[RPBE] AlB2 in P6/mmm, (10-11) surface, 12.2 Å film: WF = 4.36 eV
[PBE+D3(BJ)] CuSe2 in Pnnm, (001) surface, 9.5 Å film: WF = 5.09 eV